DFT results

Ba5Mn3O12F (space group P63/m) by r2SCAN+U → mean Bader basin volume (Ba) 24.5 Å³, mean Bader basin volume (Mn) 7.8 Å³, mean Bader basin volume (O) 16.7 Å³, mean Bader basin volume (F) 19.4 Å³
tetragonal NiPd2Cu (space group No. 123) by r²SCAN → absorption of a small sphere in water (400 to 700 nm) 17 μm²/μm³, absorption of a small sphere in water (700 to 1350 nm) 3.8 μm²/μm³